Calculated properties

Crystal, Symmetry, System, Method, Remark, Result
ordered Zr0.5Ti0.5N(11-20) slab, #187, slab thickness = 4.6 Å, PBEsol, -, mean nearest-neighbour distance 2.008 Å; slab thickness d between the centres of the outermost atoms 3.024 Å; shortest interatomic distance d_min 1.923 Å
GaRhHf(10-10) slab, #189, slab thickness = 6.3 Å, PBE, -, mean nearest-neighbour distance 2.625 Å; slab thickness d between the centres of the outermost atoms 4.523 Å; shortest interatomic distance d_min 2.551 Å
NiPtCoFe3(010) slab, #38, slab thickness = 3.7 Å, PBE, -, mean nearest-neighbour distance 2.459 Å; slab thickness d between the centres of the outermost atoms 2.286 Å; shortest interatomic distance d_min 2.410 Å
beta-Sn3N4, P63/m, "(0001) surface, 8.6 Å film", PBEsol, -, mean nearest-neighbour distance 2.007 Å; slab thickness d between the centres of the outermost atoms 7.620 Å; shortest interatomic distance d_min 1.951 Å
BiSbTe3, #12, "sheet, number of layers: 2", PBE+D3(BJ), -, mean nearest-neighbour distance 3.034 Å; thickness between the outermost atoms 17.58 Å; average interlayer distance d 10.11 Å
Cr2MoNbN2(110) slab, #99, slab thickness = 8.5 Å, PBE, doubtful, mean nearest-neighbour distance 2.009 Å; slab thickness d between the centres of the outermost atoms 6.886 Å; shortest interatomic distance d_min 1.925 Å
AlGaO3(0001) slab, #148, slab thickness = 8.8 Å, PBEsol, -, mean nearest-neighbour distance 1.855 Å; slab thickness d between the centres of the outermost atoms 6.869 Å; shortest interatomic distance d_min 1.775 Å
YMnSi, P4/nmm, "(100) surface, 3.9 Å film", PBEsol, -, mean nearest-neighbour distance 2.505 Å; slab thickness d between the centres of the outermost atoms 2.038 Å; shortest interatomic distance d_min 2.369 Å
Ga2In3As4Sb(100) slab, #44, slab thickness = 6.4 Å, PBEsol, -, mean nearest-neighbour distance 2.557 Å; slab thickness d between the centres of the outermost atoms 5.056 Å; shortest interatomic distance d_min 2.451 Å
WHfO4, Pmmm, "(010) surface, 10.3 Å film", PBEsol, -, mean nearest-neighbour distance 1.966 Å; slab thickness d between the centres of the outermost atoms 9.637 Å; shortest interatomic distance d_min 1.859 Å
ZnMg2O3(10-10) slab, #164, slab thickness = 7.8 Å, PBEsol, -, mean nearest-neighbour distance 1.960 Å; slab thickness d between the centres of the outermost atoms 6.887 Å; shortest interatomic distance d_min 1.876 Å
Pt3Sc2Si2(010) slab, #55, slab thickness = 8.7 Å, PBEsol, -, mean nearest-neighbour distance 2.529 Å; slab thickness d between the centres of the outermost atoms 7.150 Å; shortest interatomic distance d_min 2.385 Å
bcc indium(110) slab, -, slab thickness = 13.2 Å, PBEsol, -, mean nearest-neighbour distance 3.181 Å; slab thickness d between the centres of the outermost atoms 10.34 Å; shortest interatomic distance d_min 3.163 Å
ordered Ga0.8Al0.2Bi(100) slab, #44, slab thickness = 9.0 Å, PBEsol, -, mean nearest-neighbour distance 2.734 Å; slab thickness d between the centres of the outermost atoms 7.427 Å; shortest interatomic distance d_min 2.721 Å
rock-salt aluminum arsenide(001) slab, #225, slab thickness = 10.5 Å, PBEsol, -, mean nearest-neighbour distance 2.560 Å; slab thickness d between the centres of the outermost atoms 8.229 Å; shortest interatomic distance d_min 2.540 Å
NiCoB(110) slab, #69, slab thickness = 7.2 Å, PBE, -, mean nearest-neighbour distance 2.031 Å; slab thickness d between the centres of the outermost atoms 6.437 Å; shortest interatomic distance d_min 1.973 Å
diiron silicide(10-10) slab, #164, slab thickness = 6.8 Å, PBE, -, mean nearest-neighbour distance 2.368 Å; slab thickness d between the centres of the outermost atoms 5.645 Å; shortest interatomic distance d_min 2.335 Å
AlInSeTe, #156, "sheet, number of layers: 3", rev-vdW-DF2, -, mean nearest-neighbour distance 2.668 Å; thickness between the outermost atoms 22.37 Å; average interlayer distance d 8.548 Å
Si2N2O, Cmc21, "(010) surface, 5.5 Å film", PBEsol, -, mean nearest-neighbour distance 1.636 Å; slab thickness d between the centres of the outermost atoms 4.232 Å; shortest interatomic distance d_min 1.613 Å
InAuO2(10-10) slab, #166, slab thickness = 5.7 Å, r2SCAN, -, mean nearest-neighbour distance 2.021 Å; slab thickness d between the centres of the outermost atoms 5.292 Å; shortest interatomic distance d_min 1.915 Å
ordered Mg0.5Cd0.5Se(11-20) slab, #166, slab thickness = 5.9 Å, PBEsol, -, mean nearest-neighbour distance 2.696 Å; slab thickness d between the centres of the outermost atoms 3.941 Å; shortest interatomic distance d_min 2.586 Å
Cs2O6BrCl(010) slab, #8, slab thickness = 12.8 Å, PBEsol, -, mean nearest-neighbour distance 1.896 Å; slab thickness d between the centres of the outermost atoms 11.86 Å; shortest interatomic distance d_min 1.492 Å
NiPdFe(010) slab, #44, slab thickness = 7.0 Å, PBEsol, -, mean nearest-neighbour distance 2.465 Å; slab thickness d between the centres of the outermost atoms 5.298 Å; shortest interatomic distance d_min 2.422 Å
white tin (tin), -, "(110) facet, slab thickness = 10.5 Å", PBE, -, mean nearest-neighbour distance 3.013 Å; slab thickness d between the centres of the outermost atoms 8.234 Å; shortest interatomic distance d_min 2.990 Å
wurtzite cadmium sulphide(10-10) slab, #186, slab thickness = 10.7 Å, PBEsol, -, mean nearest-neighbour distance 2.465 Å; slab thickness d between the centres of the outermost atoms 8.768 Å; shortest interatomic distance d_min 2.400 Å
WMoSi4, Cmme, "(110) surface, 3.9 Å film", PBEsol, -, mean nearest-neighbour distance 2.400 Å; slab thickness d between the centres of the outermost atoms 3.849 Å; shortest interatomic distance d_min 2.342 Å
β-potassium bismuth sulfide(10-10) slab, -, slab thickness = 7.2 Å, r2SCAN, -, mean nearest-neighbour distance 2.679 Å; slab thickness d between the centres of the outermost atoms 6.799 Å; shortest interatomic distance d_min 2.422 Å
ZnMgSSe(11-20) slab, #156, slab thickness = 4.0 Å, PBE, -, mean nearest-neighbour distance 2.339 Å; slab thickness d between the centres of the outermost atoms 2.653 Å; shortest interatomic distance d_min 2.275 Å
lead selenide, #63, "sheet, number of layers: 3", rev-vdW-DF2, -, mean nearest-neighbour distance 2.836 Å; thickness between the outermost atoms 14.85 Å; average interlayer distance d 5.997 Å
lithium calcium silicate(100) slab, #121, slab thickness = 12.6 Å, PBEsol, -, mean nearest-neighbour distance 1.793 Å; slab thickness d between the centres of the outermost atoms 11.88 Å; shortest interatomic distance d_min 1.623 Å
GaNi2Sb(100) slab, #31, slab thickness = 3.7 Å, PBEsol, -, mean nearest-neighbour distance 2.395 Å; slab thickness d between the centres of the outermost atoms 2.995 Å; shortest interatomic distance d_min 2.360 Å
LaY, P3m1, "(11-20) surface, 3.7 Å film", PBE, -, mean nearest-neighbour distance 3.473 Å; slab thickness d between the centres of the outermost atoms 1.926 Å; shortest interatomic distance d_min 3.423 Å